First-principles data

According to r2SCAN, La<sub>4</sub>Al<sub>3</sub>Si (Pmm2) has a total magnetic moment per atom of 0.00 μ_B/atom.